| compound | symmetry | case | method | remark | E_surf [J m-2] |
|---|---|---|---|---|---|
| Heusler Pd₂MnAl | Fm-3m | (110) facet | r2SCAN | - | 1.42 |
| Y₂ZnAl₃ | Fmmm | (102) facet | r2SCAN | - | 1.22 |
| Li₃Ir₃In₂ | P-4m2 | (001) facet | r²SCAN+rVV10 | - | 1.45 |
| Cu16Mg7PtSi8Se24S8 | Cm | (111) surface | r2SCAN | - | 0.47 |
| OsSi₄P₄ | P1 | (112) facet | r2SCAN | - | 1.43 |
| D022 TaPt₃ | - | (112) facet | r2SCAN | - | 2.06 |
| BaZr4N6 | P21/m | (001) surface | r2SCAN | may be polar | 1.83 |
| Tl₃CdBr₂Cl₃ | C2/m | (110) facet | r²SCAN+rVV10 | - | 0.32 |
| orthorhombic LaTaO₄ | - | (010) facet | r2SCAN | - | 0.80 |
| ScTa₅C₆ | C2/m | (10-1) facet | r2SCAN | - | 1.73 |
| RbY₂BiTe₂ | P-3m1 | (01-11) facet | r²SCAN+rVV10 | - | 0.57 |
| K₃Sc₈S₁₂ | P2/m | (001) facet | r2SCAN | - | 0.25 |
| Hf2ON2 | C2/c | (20-1) surface | r2SCAN | - | 1.83 |
| AgCu₂Se₂ | P-42₁m | (001) facet | r2SCAN | - | 0.31 |
| ScTi8O6 | P2/c | (101) surface | r2SCAN | - | 1.58 |
| GdIn7Se20 | P21 | (10-1) surface | r²SCAN+rVV10 | - | 0.18 |